First-principles data

We ran RPBE on r2SCAN geometries on Hf in solid solution in tungsten (Pm$\bar{3}$n, #223) (remark: the same calculation in r2SCAN missed its lab check on differences between solutes) and found that its equilibrium activation energy for diffusion by the vacancy mechanism, relative to its most stable site is 6.43 eV.
When gas-phase negative ion formation via e⁻ + NbBr$_{5}$ → NbBr$_{4}$⁻ + Br is calculated with CCSD(T)//ωB97X-D3(BJ) (remark: not checked against measurements; a large triples correction), the thermochemical threshold at 0 K is -0.63 eV.
We ran HSE06 on a pair made of Hf on the Si site and Hf on the Si site ($\mathrm{Hf_{Si}}$–$\mathrm{Hf_{Si}}$) in β-silicon nitride (charge -1, spin 1/2, about C1 symmetry, nucleus: Si with 4 N at 1.64 to 1.74 Å, 3.1 Å from the atom with the most spin) (remark: the isotropic part lacks core polarization) and found that its smallest-magnitude principal value of the ²⁹Si hyperfine tensor is -59.1 MHz, its ²⁹Si principal hyperfine coupling constant (intermediate in magnitude) is -59.2 MHz and its silicon-29 hyperfine interaction along the principal axis of strongest coupling is -68.7 MHz.
We ran HSE06 on an O atom (bonded to 1 O at 1.46 Å and 2 Al at 1.87 to 1.90 Å; bonded to the added O; 3.4 Å into the amorphous Al2O3 from the interface) at interstitial O (charge 0; 2.9 Å into the amorphous Al2O3 from the interface) in a stack of amorphous Al$_{2}$O$_{3}$/amorphous InGa$_{3}$Zn$_{2}$O$_{8}$ heterostructure (remark: one small model of the interface; includes a wider rearrangement of the stack) and found that its IAO atomic charge of oxygen in the electronic ground state is -0.46 e.
When an ordered monolayer of the alcohol C12H26O (R-OH → RO* + H*, R = dodecyl, H* on a surface anion) on bare tetragonal SrTiO3(001), TiO2-ended (4.95 molecules per nm², 3 per cell) is calculated with rev-vdW-DF2 (remark: this kind of calculation missed its lab check; such changes were mostly too negative; protons moved, so the layer isn't quite the equation's product), the surface-dipole contribution to the work function change on coating (vacuum-level step, no band bending) is -1.17 eV.
When an O atom (neighbours Ga at 1.84 Å (which has 4 O), Ga at 1.87 Å (5 O), Ga at 1.89 Å (6 O)) in amorphous In-Ga oxide (In:Ga = 1:2) (defect-free, quenched sample 6, 1 eV broadening, energy scale calibrated to ZnO's measured peak) is calculated with r2SCAN with half a core hole (remark: not checked against measurements; a learned potential made the glass), the O K-edge XAS peak cross-section (1st of 2 peaks) is 1.35 Mb and the maximum cross-section σ$_{max}$ of O K-edge absorption peak 2 of 2 is 1.19 Mb.
When interstitial Mn ($\mathrm{Mn_{i}}$) in A-lanthanum oxide is calculated with r2SCAN with HSE06 band edges (remark: a lower state may be missing; less sure for a partly filled d or f shell; r2SCAN misplaces the host's 4f levels; the host's gap may be too narrow), the (2+/3+) defect level above the top of the valence band is 2.15 eV, the (2+/3+) defect level below the bottom of the conduction band is 3.13 eV, the (+/2+) defect level above the top of the valence band is 3.80 eV, the (+/2+) defect level below the bottom of the conduction band is 1.49 eV, the (-/+) defect level above the top of the valence band is 4.28 eV and the (-/+) defect level below the bottom of the conduction band is 1.01 eV.
When Co substituting for Si at the coherent interface of C54 TiSi2(001) with O-terminated α-quartz SiO2(0001) (one solute atom per 0.59 nm², matched at 1:1 surface cells, rotated by 0.1°, SiO2 strained by -2.9% and -3.4%, with a the shortest axis and c the longest) is calculated with PBEsol (remark: the same calculation in r2SCAN missed its lab check; an idealized interface, with no sites tried inside the SiO2; may depend strongly on the coverage; the conductor would break within itself first; the fracture surfaces are metastable; the bare oxygen-rich face may have a lower form), the Rice-Wang strengthening energy per solute atom (positive = strengthening, negative = embrittling), solute remaining on the TiSi$_{2}$ surface is -0.50 eV.
We ran LC-ωPBE-D3(BJ)/SMD//B3LYP-D4 on the aqueous oxidation of the Si-As bond of SiF3-AsH2 (a cluster model of arsenic-doped silicon) by HO2⁻ (3 further explicit waters, etchant at 1 mol/L, an alternative to the lowest path found, multistep oxidation) (remark: this method missed its lab check; rough, as a constrained structure stands in for a saddle) and found that its effective activation Gibbs energy at 25 °C (maximum rise above the lowest preceding minimum, reactants included) is 83.3 kJ mol⁻¹.
When interstitial Mo ($\mathrm{Mo_{i}}$) in 4H-silicon carbide (4H polytype, charge +3, spin 3/2, about C3v symmetry, nucleus: Mo with 6 C at 2.11 to 2.32 Å and 6 Si at 2.27 to 2.56 Å, part of the defect and with the most spin) is calculated with DD-PBE0 on HSE06 geometries (remark: the ground state is unsure), the spin-up minus spin-down electron count in the atom's Voronoi cell is 1.465 electrons.
When antipolar orthorhombic (Pbca) ZrO2 with Y on 12.5% of the cation sites and compensating vacancies on 3.12% of the O sites (clamped to the polar phase's (001) plane at 0% biaxial strain, in its own lowest orientation, one quasi-random Zr28Y4O62 cell) is calculated with HSE06 on r2SCAN+rVV10 geometries (remark: not checked against measurements; a more distorted form of the stress-free polar phase is lower), the energy above the polar Pca2_1 film is -12.8 meV per formula unit.
We ran HISS on Hg on the Ga site ($\mathrm{Hg_{Ga}}$) in gallium phosphide (net magnetization 1 μB (q = 0), 0 μB (q = -1)) (remark: such values missed their lab check) and found that its effective phonon energy ħΩ in charge state 0, along the 0/-1 configuration coordinate is 13 meV, its Franck–Condon relaxation energy in charge state -1 after a vertical transition from charge state 0 is 0.16 eV, its Huang–Rhys factor S for relaxation in charge state -1 from the geometry of charge state 0 is 8.6, its effective phonon energy ħΩ in charge state -1, along the 0/-1 configuration coordinate is 17 meV and its luminescence band width at 0 K for capture of an electron by the defect with charge 0 is 0.15 eV.
When a Si dangling bond (backed by three Si, a centre of the Pb family) near the interface of SiO$_{2}$ on pseudomorphic Si$_{0.75}$Ge$_{0.25}$(110) with the in-plane lattice constant of Si (0.7 Å into the Si0.75Ge0.25 from interface 2, total charge 0, reaction: Si• + HF → Si-F + H) is calculated with r2SCAN + harmonic transition-state theory (remark: one path at one site in one model; the released atom ends up bonded, not free; only H's modes are counted; no tunnelling; not checked against measurements), the factor by which the forward reaction is faster with hydrogen than with deuterium at 125 °C is 5.9, the factor by which the forward reaction is faster with hydrogen than with deuterium at 400 °C is 2.9, the reverse H/D kinetic isotope effect at 125 °C is 2.1 and the reverse H/D kinetic isotope effect at 400 °C is 1.7.
We ran r2SCAN+rVV10 on I/TiN(100) with 11.2 I atoms nm⁻² adsorbed on the originally clean surface (0.71 nm² supercell) (remark: a rebuilt layer, which a real surface needn't reach) and found that its Bader charge before modification (mean), lifted surface Ti bonded to 6 added I is 1.84 e and its mean q$_{Bader}$(Ti) after modification, lifted surface Ti bonded to 6 added I atoms is 1.69 e.
When the aqueous half-reaction [VO2F2]⁻ + H2O + e⁻ ⇌ [VOF2(OH)2]²⁻ is calculated with ωB97M-V/C-PCM//B3LYP-D4 with no outer waters and a literature proton hydration energy (remark: the same calculation in ωB97M-V/SMD missed its lab check), the standard electrode potential relative to the standard hydrogen electrode (SHE) is -0.19 V.
When Pb interstitial in a-Si$_{3}$N$_{4}$ (total cell charge 0, mean over cells of the lowest-energy site) is calculated with r2SCAN+rVV10 on r2SCAN geometries (remark: not checked against measurements; a learned potential made the glass; the guest binds to a flaw of the glass in some cells), the solution energy with respect to elemental bulk Pb is 1.21 eV and the dissolution energy with respect to a free Pb atom is -1.89 eV.